DFT results

ZrSiS4 in I41/a was studied in DFT (LDA), where its calculated lowest direct band-gap energy E_dir equals 0.909 eV. C6H8O5 in #13 (at 3 GPa) was studied in rVV10, where its calculated band-gap energy equals 2.43 eV. Within LAK, Al2As5GaIn3P in #8 is found to have a direction-averaged hole mass mh (harmonic mean) of 0.191 mₑ and a median energy of optical transitions of 4.444 eV. NaO5PZr in #15 was studied in GAM, where its average volume per atom equals 13.3 Å³/atom. AgTaO3 in C2/m was studied in hybrid DFT (HSE06), where its calculated lowest direct band-gap energy E_dir equals 3.613 eV. Within DFT (r2SCAN), Li3GaN2 in Ia-3 is found to have an electron effective mass m* of 0.34 mₑ. Al3In4N2Sb5 in #160 was studied in DFT (r2SCAN), where its average volume per atom equals 26.7 Å³/atom. Within DFT (r2SCAN), RuV10 in #12 is found to have a mean bond length between the Ru site and its 8 nearest neighbours of 2.577 Å. Fe2Pt3Co7 in C2/m was studied in DFT (r2SCAN), where its calculated density equals 12.42 g cm⁻³, its mean nearest-neighbor separation equals 2.562 Å, its lattice constant a equals 9.034 Å, its unit-cell parameter b equals 5.171 Å, its length of lattice vector c equals 6.351 Å and its β (conventional cell) equals 90.76 degrees. Ag4PbGeSe2Te4 in Cm was studied in PET-MAD-S 1.6 (machine-learned potential), where its lowest ω_opt(Γ) (< 0 if imaginary) equals 22.30 1/cm. Within DFT (PBEsol), Pb4Sc2Y in #71 (remark: without LO-TO splitting) is found to have an ω_max(Γ) of 232 1/cm. Within DFT (r2SCAN), CoMnV6 in #65 (at 5 GPa) is found to have an average volume per atom of 12.0 Å³/atom.